First-principles data

monoclinic Ni4LiSb (No. 12)
functional: MACE-MPA-0 (machine-learned potential)
lowest zone-center optical phonon frequency (negative if imaginary): 111.2 cm^-1